Computed values

Compound  Space group  Case  Functional  Result
Mo3S3Br  R-3  -  MS0  average DOS within approximately ±0.4 eV of the Fermi level 0.539 states/eV per atom
Au2Cu3InSn6  P-3m1  neutral Cu-on-Sn antisite defect (CuSn) (site 1 of 3), 36-atom supercell  r²SCAN  average DOS within approximately ±0.4 eV of the Fermi level 0.366 states/eV per atom
CaCo6Sb4  P-6m2  neutral missing Co atom (VCo) (11-fold site), 33-atom supercell  r²SCAN  average DOS within approximately ±0.4 eV of the Fermi level 0.570 states/eV per atom; spin polarization near the Fermi level -22.93 %; total spin moment m_s of the cell 16.78 μB; highest spin magnetic moment among all atomic sites 1.425 μB
Y2RuCoSi2  P-4m2  neutral Y vacancy, 24-atom cell  HSE  average DOS within approximately ±0.4 eV of the Fermi level 0.397 states/eV per atom
Nb3Mn2Ru  P4/mmm  -  GGA-PBEsol  average DOS within approximately ±0.4 eV of the Fermi level 0.901 states/eV per atom
Ir2SnPb  Amm2  -  r²SCAN  average DOS within approximately ±0.4 eV of the Fermi level 0.438 states/eV per atom; energy of mixing ΔE_mix (reference states: IrSn and IrPb, both in space group P63/mmc) 5.070 meV per atom
La4RuZn2  C2/m  Co substitutional on Ru (CoRu), substitution level 1/4  GGA-PBEsol  average DOS within approximately ±0.4 eV of the Fermi level 0.914 states/eV per atom
Y2RhPd  P4/mmm  neutral Pd vacancy, 32-atom cell  r2SCAN+SOC  average DOS within approximately ±0.4 eV of the Fermi level 0.552 states/eV per atom
PtTe  R-3m  Be substitutional on Pt (BePt), substitution level 1/14  TM  average DOS within approximately ±0.4 eV of the Fermi level 0.459 states/eV per atom
CaTi2Ga4  I4/mmm  neutral Ga interstitial, 28-atom cell  LDA  average DOS within approximately ±0.4 eV of the Fermi level 0.695 states/eV per atom
Ta2Nb4Si5  C2/c  neutral missing Si atom (VSi) (next to 5 Nb, 3 Si and 2 Ta), 44-atom supercell  r²SCAN  average DOS within approximately ±0.4 eV of the Fermi level 0.462 states/eV per atom
B2 CoGa  Pm-3m  Rh substituting for Ga, 1 in 16  vdW-DF2  average DOS within approximately ±0.4 eV of the Fermi level 0.704 states/eV per atom
Sc2HfGa5  I4mm  neutral Ga-on-Hf antisite, 64-atom cell  vdW-DF3-opt2  average DOS within approximately ±0.4 eV of the Fermi level 0.484 states/eV per atom
Fe3Al4  C2/m  -  r²SCAN  average DOS within approximately ±0.4 eV of the Fermi level 0.400 states/eV per atom; spin polarization near the Fermi level -29.43 %; highest spin magnetic moment among all atomic sites 2.275 μB
Ru5Pt7  Cm  neutral Ru vacancy (site 1 of 5), 36-atom cell  r²SCAN  average DOS within approximately ±0.4 eV of the Fermi level 0.980 states/eV per atom
Ir2CuO6  P42/mnm  -  HSE  average DOS within approximately ±0.4 eV of the Fermi level 0.394 states/eV per atom